Compound, Theory, Remark, Activation barrier from the adsorbed reactant [eV]
reaction RuO(EtCp)* → Ru(EtCp)* + O* on Ru(0001), r²SCAN+rVV10//rev-vdW-DF2, the same calculation in rev-vdW-DF2 missed its lab check, 0.12